First-principles data

cubic Al (Fm-3m), (111) cleavage with Li replacing Al atoms at the fracture plane, Li areal density 3.63 nm⁻², i.e. 1 per 4 in-plane primitive cells, uncharged cell, interlayer spacing 2.30 Å at the cut by r2SCAN+rVV10 on r2SCAN geometries (remark: not checked against measurements) => Griffith work of fracture after relaxation (both fracture surfaces together) 2.04 J m⁻²